Computed values

- BaGeS<sub>3</sub> [P2<sub>1</sub>/c, No. 14]: r2SCAN and r2SCAN+rVV10 highest polar longitudinal frequency 451 cm-1
- MnCrO<sub>4</sub> [Cmcm, No. 63]: r2SCAN+U and HSE06 highest polar longitudinal frequency 980 cm-1
- Li<sub>2</sub>BeSiO<sub>4</sub> [Pc, No. 7]: r2SCAN highest polar longitudinal frequency 1068 cm-1
- AgCuZrS3 [Cmcm]: r2SCAN highest polar longitudinal frequency 334 cm-1
- alpha-cadmium sulphate [Pmn21, #31]: r2SCAN highest polar longitudinal frequency 1230 cm-1
- Br3CsMg [P63/mmc]: r2SCAN and r2SCAN+rVV10 highest polar longitudinal frequency 298 cm-1
- RbK2TbV2O8 [P-3m1, trigonal]: r2SCAN highest polar longitudinal frequency 996 cm-1
- CdBeTe2 [Cm]: r2SCAN and r2SCAN+rVV10 highest polar longitudinal frequency 461 cm-1
- La<sub>2</sub>ZnNiO<sub>6</sub> [R-3, No. 148]: r2SCAN+U highest polar longitudinal frequency 656 cm-1
- double perovskite Sr<sub>2</sub>DyRuO<sub>6</sub>: r2SCAN and HSE06 highest polar longitudinal frequency 731 cm-1
- Ba<sub>4</sub>O<sub>3</sub> [P-43m, No. 215]: r2SCAN and r2SCAN+rVV10 highest polar longitudinal frequency 351 cm-1
- CaYCuS<sub>3</sub> [Cmcm, No. 63]: r2SCAN highest polar longitudinal frequency 334 cm-1